Computed values

r²SCAN predicts that CaAgIn5 intermetallic (P4/mmm, tetragonal) has a plasma frequency ωp of 6.53 eV, an RMS Fermi velocity of 9.91 ×10⁵ m/s, a ρ0 × λ of 12.2 ×10⁻¹⁶ Ω m², an ωp,min of 5.70 eV, a maximum plasma energy ħω_p of 6.91 eV and a ρλ along the most favorable axis of 11.2 ×10⁻¹⁶ Ω m².
r²SCAN predicts that Ti3P-type Nb3Si (P42/n) has a plasma frequency ωp of 1.97 eV, an RMS Fermi velocity of 2.10 ×10⁵ m/s, a ρ0 × λ of 28.8 ×10⁻¹⁶ Ω m², an ωp,min of 1.93 eV, a maximum plasma energy ħω_p of 2.04 eV and a ρλ along the most favorable axis of 27.4 ×10⁻¹⁶ Ω m².
r²SCAN predicts that Mn3Ru3ZnP4 (P-6m2) has a plasma frequency ωp of 2.02 eV, an RMS Fermi velocity of 1.92 ×10⁵ m/s, a ρ0 × λ of 28.2 ×10⁻¹⁶ Ω m², an ωp,min of 1.82 eV, a maximum plasma energy ħω_p of 2.12 eV and a ρλ along the most favorable axis of 26.6 ×10⁻¹⁶ Ω m².
r²SCAN gives HfZrZn intermetallic (Fmmm, orthorhombic) a plasma frequency ωp of 2.84 eV, an RMS Fermi velocity of 2.82 ×10⁵ m/s, a ρ0 × λ of 19.3 ×10⁻¹⁶ Ω m², an ωp,min of 2.59 eV, a maximum plasma energy ħω_p of 3.24 eV and a ρλ along the most favorable axis of 17.2 ×10⁻¹⁶ Ω m².
r²SCAN predicts that La3Au2Ga9 (Immm) has a plasma frequency ωp of 3.83 eV, an RMS Fermi velocity of 5.51 ×10⁵ m/s, a ρ0 × λ of 20.6 ×10⁻¹⁶ Ω m², an ωp,min of 3.29 eV, a maximum plasma energy ħω_p of 4.12 eV and a ρλ along the most favorable axis of 17.9 ×10⁻¹⁶ Ω m².
r²SCAN predicts that Ba2MgZn (P4/mmm) has a plasma frequency ωp of 4.09 eV, an RMS Fermi velocity of 5.72 ×10⁵ m/s, a ρ0 × λ of 17.3 ×10⁻¹⁶ Ω m², an ωp,min of 3.97 eV, a maximum plasma energy ħω_p of 4.31 eV and a ρλ along the most favorable axis of 15.4 ×10⁻¹⁶ Ω m².
r²SCAN predicts that NbNiCuZn intermetallic (P4mm, tetragonal) has a plasma frequency ωp of 5.89 eV, an RMS Fermi velocity of 5.29 ×10⁵ m/s, a ρ0 × λ of 8.01 ×10⁻¹⁶ Ω m², an ωp,min of 4.69 eV, a maximum plasma energy ħω_p of 6.41 eV and a ρλ along the most favorable axis of 6.94 ×10⁻¹⁶ Ω m².
r²SCAN predicts that Y3RuCu intermetallic (Pmmn, orthorhombic) has a plasma frequency ωp of 2.89 eV, an RMS Fermi velocity of 2.91 ×10⁵ m/s, a ρ0 × λ of 18.3 ×10⁻¹⁶ Ω m², an ωp,min of 2.61 eV, a maximum plasma energy ħω_p of 3.08 eV and a ρλ along the most favorable axis of 16.7 ×10⁻¹⁶ Ω m².
r²SCAN predicts that niobium palladium carbide (Nb3PdC) (Cmcm, orthorhombic) has a plasma frequency ωp of 3.20 eV, an RMS Fermi velocity of 2.82 ×10⁵ m/s, a ρ0 × λ of 14.6 ×10⁻¹⁶ Ω m², an ωp,min of 2.75 eV, a maximum plasma energy ħω_p of 3.91 eV and a ρλ along the most favorable axis of 10.6 ×10⁻¹⁶ Ω m².
r²SCAN gives vanadium boride (VB3) (C2/m, monoclinic) a plasma frequency ωp of 3.09 eV, an RMS Fermi velocity of 3.92 ×10⁵ m/s, a ρ0 × λ of 22.3 ×10⁻¹⁶ Ω m², an ωp,min of 2.25 eV, a maximum plasma energy ħω_p of 3.99 eV and a ρλ along the most favorable axis of 15.1 ×10⁻¹⁶ Ω m².
r²SCAN predicts that BaAg6Zn2 intermetallic (P4/mmm, tetragonal) has a plasma frequency ωp of 5.46 eV, an RMS Fermi velocity of 7.70 ×10⁵ m/s, a ρ0 × λ of 13.9 ×10⁻¹⁶ Ω m², an ωp,min of 5.36 eV, a maximum plasma energy ħω_p of 5.66 eV and a ρλ along the most favorable axis of 13.1 ×10⁻¹⁶ Ω m².
r²SCAN gives PdCuAuAl (F-43m) a plasma frequency ωp of 8.66 eV, an RMS Fermi velocity of 11.6 ×10⁵ m/s and a ρ0 × λ of 7.60 ×10⁻¹⁶ Ω m².
r²SCAN predicts that scandium ruthenium germanide (Sc3RuGe3) (C2/m, monoclinic) has a plasma frequency ωp of 2.42 eV, an RMS Fermi velocity of 3.24 ×10⁵ m/s, a ρ0 × λ of 28.1 ×10⁻¹⁶ Ω m², an ωp,min of 2.11 eV, a maximum plasma energy ħω_p of 2.77 eV and a ρλ along the most favorable axis of 22.3 ×10⁻¹⁶ Ω m².
r²SCAN gives TiGaAl intermetallic (Cmcm, orthorhombic) a plasma frequency ωp of 3.82 eV, an RMS Fermi velocity of 4.02 ×10⁵ m/s, a ρ0 × λ of 14.6 ×10⁻¹⁶ Ω m², an ωp,min of 3.05 eV, a maximum plasma energy ħω_p of 4.79 eV and a ρλ along the most favorable axis of 8.68 ×10⁻¹⁶ Ω m².
r²SCAN gives NbMo2Fe9 intermetallic (R-3m, rhombohedral) a plasma frequency ωp of 2.75 eV, an RMS Fermi velocity of 2.16 ×10⁵ m/s, a ρ0 × λ of 15.4 ×10⁻¹⁶ Ω m², an ωp,min of 2.73 eV, a maximum plasma energy ħω_p of 2.76 eV and a ρλ along the most favorable axis of 15.3 ×10⁻¹⁶ Ω m².
r²SCAN predicts that NbPt8 intermetallic (I4/mmm, tetragonal) has a plasma frequency ωp of 5.70 eV, an RMS Fermi velocity of 4.72 ×10⁵ m/s, a ρ0 × λ of 8.31 ×10⁻¹⁶ Ω m², an ωp,min of 5.60 eV, a maximum plasma energy ħω_p of 5.89 eV and a ρλ along the most favorable axis of 7.88 ×10⁻¹⁶ Ω m².